Computed values

At the WC level, PdNi2Au2In [P3m1] (remark: doubtful: the cells may differ in a second way, such as a distortion that only some of them made, so their differences needn't come from the stated change) shows a density of states within about 0.2 eV of the Fermi level of 0.663 states/eV per atom.